Simulation summary

Hf2TlN [P6_3/mmc, No. 194], (10-11)-oriented surface by r2SCAN -> work function 3.8 eV